Simulation summary

## LiVSe2 (P-3m1), 4 GPa
WC results
near-Fermi-level density of states (DOS, window half-width ≈ 0.2 eV): 0.991 states/eV per atom
average electron speed at the Fermi level: 1.269 10⁵ m/s
spin polarization near E_F: 91.02 %
largest atomic spin magnetic moment: 1.808 μ_B

## MnFe2Si (Fm-3m)
HSE06 results
near-Fermi-level density of states (DOS, window half-width ≈ 0.2 eV): 0.677 states/eV per atom
spin polarization near E_F: -54.26 %
largest atomic spin magnetic moment: 2.893 μ_B